Computed values

Q: What does a mean-field microkinetic model on RPBE//rev-vdW-DF2 (worse than guessing on published processes) give for thermal ALD of NiSi on Ni/Si-terminated NiSi(111) using Ni(acac)2 followed by SiH4 (doses: 10 Pa for 2 s then 100 Pa for 10 s, with 5 s purges, acac: acetylacetonate) (remark: this model missed its lab check; growth from the precursor alone may be false; the model has no sink for the precursor's carbon, so any that stays limits growth; saturation is unsure, as dense layers rebuild the surface; no growth of NiSi; that may be false, as this functional puts deposition too far uphill)?
A: The net GPC (Ni, 300 °C) is 0.00 atoms/nm² and the net GPC (Si, 300 °C) is 0.044 atoms/nm².

Task: estimate the result of a mean-field microkinetic model on r²SCAN+rVV10//rev-vdW-DF2 (worse than guessing on published processes) for thermal ALD of Ni2Si on Ni-terminated δ-Ni2Si(100) (b < a < c setting) using Ni(CO)4 followed by SiH2I2 (doses: 10 Pa for 2 s then 100 Pa for 10 s, with 5 s purges) (remark: this model missed its lab check; growth from the precursor alone may be false; the model has no sink for the precursor's carbon, so any that stays limits growth; some by-products' volatility is assumed; saturation is unsure, as dense layers rebuild the surface; unlimited, CVD-like growth from an endless supply of gas, off the film's composition, with solid SiO2 favoured).
Answer: net GPC (Ni, 100 °C) 690 atoms/nm² and net GPC (Si, 100 °C) 1400 atoms/nm²